Calculated properties

Crystal & Symmetry & System & Method & Remark & Result \\
\hline
GaAl4N2As3 & R3m & - & PET-MAD-S 1.6 (machine-learned potential) & - & lowest Γ-point phonon frequency excluding acoustic modes (imaginary reported as negative) 55.00 cm⁻¹ \\
lanthanum chromium oxide LaCrO4 & I4_1/a & - & r2SCAN meta-GGA & - & speed of sound (shear waves, polycrystal) 2.903 km/s; Debye temperature (elastic) 409.5 K \\
Cs2Al2P2S & C2/m & (001) plane strained biaxially by +2% & r2SCAN meta-GGA & - & atomic volume 28.7 Å^3/atom \\
HgCuSTe & R3m & - & r2SCAN meta-GGA & - & DOS near E_F (about ±0.2 eV) 0.604 states/eV per atom \\
Lu3Bi2SbO6 & C2/m & - & HSE06 hybrid DFT & - & calculated VBM–CBM gap 0.00 eV \\
scandium yttrium aluminum nitride Sc2YAlN4 & P4mm & at the lattice parameters of Sc2InAlN4 & HSE06 hybrid DFT & without LO-TO splitting & top zone-centre optical mode 840 cm⁻¹ \\
Sr2GaAl7 & P-4m2 & - & HSE12 & - & calculated VBM–CBM gap 0.00 eV \\
intermetallic VPd2Au & P4/mmm & - & DFT (PBEsol) & - & calculated VBM–CBM gap 0.00 eV \\
ordered Mg0.5Zn0.5Y & P4/mmm & - & DFT (PBEsol) & - & atomic volume 24.2 Å^3/atom \\
tantalum iridium silicide TaIrSi & F-43m & ε = -4.5% along [111], all other strain components zero & BEEF-vdW & - & calculated VBM–CBM gap 0.68 eV \\
intermetallic SrIrRh & Imma & - & HSE06 hybrid DFT & - & bulk elastic modulus 139 GPa \\
magnesium zirconium phosphide MgZr3P & Pm-3m & - & WC & - & lowest Γ-point phonon frequency excluding acoustic modes (imaginary reported as negative) 59.63 cm⁻¹ \\
intermetallic NbMo5PtIr & Pmm2 & - & optB88-vdW & - & atomic volume 16.0 Å^3/atom \\
BaSm2O3 & P-3m1 & - & r2SCAN meta-GGA & - & DOS near E_F (about ±0.2 eV) 0.855 states/eV per atom; spin polarization around the Fermi energy 82.42 %; maximum site-projected spin moment 5.433 μ_B \\
ZrTiGe2Sb2 & P4mm & - & PET-MAD-S 1.6 (machine-learned potential) & - & elastic stiffness coefficient c44 79.20 GPa; Poisson's ratio (Voigt–Reuss–Hill average) 0.183; longitudinal wave velocity of the polycrystalline aggregate 5.022 km/s; speed of sound (shear waves, polycrystal) 3.127 km/s; Debye temperature (elastic) 377.7 K \\
Zr3SeS5 & R3 & (0001) plane strained biaxially by -1% & r2SCAN+D3(BJ) & - & lowest Γ-point phonon frequency excluding acoustic modes (imaginary reported as negative) 66.39 cm⁻¹ \\
strontium lead fluoride SrPb2F6 & Immm & - & DFT (PBEsol) & - & Hill-averaged shear modulus G_H 26.81 GPa; VRH Young's modulus 71.87 GPa; Poisson's ratio (Voigt–Reuss–Hill average) 0.340; longitudinal wave velocity of the polycrystalline aggregate 4.035 km/s; speed of sound (shear waves, polycrystal) 1.985 km/s \\
Cd2HgSe2Te & Cm & - & vdW-DF-C09 & - & formation energy per atom -0.31 eV atom⁻¹ \\
CuInSiS4 & I-4 & (001) plane strained biaxially by +1% & revM06 & - & calculated minimum direct band gap 4.532 eV \\
In2Ga4PAs5 & Pmm2 & uniaxially strained by -3.6% along [001] & DFT-LDA & - & atomic volume 23.2 Å^3/atom \\
intermetallic Co2Al3 & I4/mmm & - & PBEsol+DMFT & - & max. long-lived d moment (PM state) 0.301 μ_B; largest instantaneous d-shell magnetic moment 1.336 μ_B; quasi-particle mass in units of the bare band mass 1.605 \\
PbSnSSe & Cm & - & DFT-LDA & - & Debye temperature (elastic) 189.3 K \\
Pb3HgS2Te2 & P3m1 & - & LAK & doubtful: the gap is so narrow that the bands may be inverted & CBM effective mass 0.17 m_0 \\
intermetallic Ti2Pd2InGa & P-6m2 & - & SCAN & - & DOS near E_F (about ±0.2 eV) 0.631 states/eV per atom \\